{"formula": "Cs2SrPb2Se4", "sg": "C2/m, monoclinic", "case": "neutral Se monovacancy (7-fold site), 27-atom simulation cell", "xc": "HISS+SOC", "remark": "doubtful", "computed largest energy gap near the Fermi level [eV]": 0.881}
{"formula": "ZrNbRu2", "sg": "P4/mmm", "case": "Mo substituting for Zr, 1 in 8", "xc": "BEEF-vdW", "N(E) within ~0.4 eV of E_F [states/eV per atom]": 0.672}
{"formula": "Ca2PdAu", "case": "slab cut parallel to the (110) plane, film thickness ~10 Å", "xc": "HSE06", "work function Φ [eV]": 2.76}
{"formula": "Ca3Mg4Y2", "sg": "P-3m1", "case": "(10-11) surface, 12.9 Å film", "xc": "PBEsol", "N(E) within ~0.2 eV of E_F [states/eV per atom]": 1.175}
{"formula": "Pt4CuSn", "sg": "C2/m, monoclinic", "case": "(100) slab, thickness t = 4.4 Å", "xc": "HSE03+SOC", "work function Φ [eV]": 5.07}
{"formula": "orthorhombic MnNiGe", "sg": "Pnma", "case": "(010) surface, 5.4 Å film", "xc": "PBEsol", "specific surface energy [J m⁻²]": 2.13}
{"formula": "Li4AgCu", "sg": "Amm2, orthorhombic", "xc": "PBEsol", "formation energy per atom [eV per atom]": -0.05}
{"formula": "fcc iridium", "sg": "Fm-3m, cubic", "case": "substitutional Mo atom, substituted fraction x = 1/27", "xc": "MS1", "remark": "doubtful: it includes the strain energy of another functional's geometry", "substitutional energy [eV]": -1.55}
{"formula": "IrNiO4", "sg": "I41md, tetragonal", "case": "(110) slab, thickness t = 4.4 Å", "xc": "PBEsol+DMFT", "largest lasting magnetic moment of any d shell in the paramagnetic regime [μ_B]": 0.536, "max. d-shell μ_inst [μ_B]": 1.415, "ratio of the quasiparticle effective mass to the band mass": 1.319}
{"formula": "Cd2HgS2Te", "sg": "I-4m2, tetragonal", "xc": "r2SCAN", "directionally averaged hole effective mass (harmonic mean) [m0]": 0.180}
{"formula": "WMoRu5Co", "sg": "Amm2, orthorhombic", "case": "Ga replacing Co, substituted fraction x = 1/4", "xc": "BEEF-vdW", "N(E) within ~0.4 eV of E_F [states/eV per atom]": 0.856}
{"formula": "La3Ru2Sn7", "sg": "P2/m, monoclinic", "case": "In replacing Sn (site 3 of 4), substituted fraction x = 1/14", "xc": "PET-MAD-S 1.6 (machine-learned potential)", "substitutional energy [eV]": 0.06}
{"formula": "Cs2Al2P2S", "sg": "C2/m, monoclinic", "case": "(010) slab, thickness t = 9.9 Å", "xc": "LDA", "electron affinity (EA) [eV]": 2.36}
{"formula": "Mn3ZnC2", "sg": "P63/mmc, hexagonal", "case": "neutral antisite C on the Zn sublattice, 48-atom simulation cell", "xc": "HSE06", "N(E) within ~0.4 eV of E_F [states/eV per atom]": 0.262, "spin polarisation near the Fermi level [%]": -19.88, "total magnetization of the cell [μ_B]": 60.65, "largest local magnetic moment (spin contribution) [μ_B]": 2.926}
{"formula": "PtO2", "sg": "Pa-3", "case": "(110) surface, 10.4 Å film", "xc": "r2SCAN", "specific surface energy [J m⁻²]": 2.04}
{"formula": "K2SnBr4", "sg": "C2/m", "case": "(100) surface, 6.2 Å film", "xc": "evGW0@r2SCAN", "computed band-gap energy [eV]": 5.44}
{"formula": "CaNi2In2", "sg": "I4/mmm, tetragonal", "case": "(100) slab, thickness t = 6.5 Å", "xc": "v2-sregTM", "work function Φ [eV]": 4.11}
{"formula": "Fr5AuBr4", "sg": "I4/mmm, tetragonal", "xc": "r2SCAN", "V/N [Å^3/atom]": 51.7}
{"formula": "YbBr2 (ytterbium dibromide)", "sg": "Pnnm, orthorhombic", "case": "(010) slab, thickness t = 10.1 Å", "xc": "SCAN+rVV10", "remark": "4f levels left out", "ionization potential [eV]": 7.71}
{"formula": "YScN2", "sg": "C2/m, monoclinic", "case": "neutral Y monovacancy (site 1 of 2), 32-atom supercell, referenced to the pure elements", "xc": "PBEsol", "energy of formation [eV]": 8.89}
{"formula": "Ag4Cu", "sg": "P4/nmm, tetragonal", "case": "(100) slab, thickness t = 11.4 Å", "xc": "r2SCAN", "specific surface energy [J m⁻²]": 1.14}
{"formula": "Ga2Mg5Bi", "sg": "I4/mmm, tetragonal", "xc": "LAK", "remark": "doubtful: it includes the strain energy of another functional's geometry", "E_mix (ref. GaBi3 and GaMg3, both Pm-3m) [meV atom⁻¹]": -9.356}
{"formula": "Tl2SnF2BrCl3", "sg": "C2, monoclinic", "xc": "r2SCAN+rVV10", "electron effective mass [m0]": 0.75}
{"formula": "CdHg4Zn2Te7", "sg": "Imm2, orthorhombic", "case": "Se replacing Te (site 3 of 7), substituted fraction x = 1/14", "xc": "PBEsol", "substitutional energy [eV]": -0.23}
{"formula": "PtSeTe", "sg": "P-3m1, trigonal", "case": "freestanding sheet, 2L", "xc": "LDA", "work function Φ [eV]": 5.29}
{"formula": "CaAuSb", "sg": "P63mc, hexagonal", "xc": "AM05", "remark": "without LO-TO splitting", "maximum zone-center phonon frequency (no LO-TO splitting) [cm⁻¹]": 226}
{"formula": "NiAu", "sg": "P4/nmm, tetragonal", "case": "(001) slab, thickness t = 20.8 Å", "xc": "LDA", "work function Φ [eV]": 5.36}
{"formula": "Sc4Ga5Al", "sg": "P4/m, tetragonal", "case": "neutral Ga monovacancy (4-fold site), 30-atom supercell, referenced to the pure elements", "xc": "PBEsol", "energy of formation [eV]": 1.97}
{"formula": "Cd3HgTe4", "sg": "I-42m", "case": "Al substituting for Cd (site 2 of 2), 1 in 15", "xc": "r2SCAN", "lattice constant a [Å]": 6.554, "lattice constant c [Å]": 13.15, "average of the 4 shortest interatomic distances from the doping site [Å]": 2.662, "relative change in mean atomic volume [%]": -0.012}
{"formula": "Na3BrI2", "sg": "I4/mmm, tetragonal", "case": "(110) slab, thickness t = 9.4 Å", "xc": "PBEsol", "specific surface energy [J m⁻²]": 0.11}
{"formula": "Pt2CuZn", "sg": "R-3m, rhombohedral", "case": "(11-20) slab, thickness t = 8.3 Å", "xc": "HSE06", "remark": "doubtful: it includes the strain energy of another functional's geometry", "specific surface energy [J m⁻²]": 1.67}
{"formula": "K2ZnBr4", "sg": "P21/m", "case": "neutral K vacancy (site 1 of 2), 28-atom cell, from the pure elements", "xc": "MACE-MPA-0 (machine-learned potential)", "energy of formation [eV]": 3.57}